NiCu2 (No. 164), under uniaxial strain of +2.25% in the [11-20] direction
functional: PBEsol
cell volume per atom: 11.0 A^3/atom

TiPtAl5 (P4/mmm)
functional: BLYP
remark: doubtful: it includes the strain energy of another functional's geometry
E_form: -0.56 eV per atom

NiPtBi2 (No. 164)
functional: HSE06
Debye temperature from elastic constants: 197.8 K

Ca4Ag (No. 87)
functional: PET-OMAD-S (machine-learned potential)
remark: without LO-TO splitting
top zone-centre optical mode: 186 cm⁻¹

Ba2Ag3Ga (No. 25)
functional: HSE06
cell volume per atom: 30.2 A^3/atom

Pt3Rh (No. 221)
functional: HSE06
remark: without LO-TO splitting
top zone-centre optical mode: 208 cm⁻¹

TiV2CN2 (No. 156)
functional: r2SCAN
lowest q = 0 optical phonon frequency ν_opt (minus sign if imaginary): 191.6 cm⁻¹

molybdenum diphosphide (No. 187)
functional: r2SCAN
cell volume per atom: 16.4 A^3/atom

VPt (No. 221), at the lattice parameters of VRu
functional: rSCAN
magnetization M: 1.21 μB/atom

ZrIrZnIn (F-43m)
functional: AM05
electronic density of states near the Fermi level (within about 0.2 eV): 0.220 states/eV per atom
average band velocity magnitude at EF: 2.686 10⁵ m/s

Y3AlN4 (No. 160)
functional: LAK
calculated energy band gap: 2.18 eV

SrOs2O6 (No. 162)
functional: r2SCAN
remark: without LO-TO splitting
top zone-centre optical mode: 671 cm⁻¹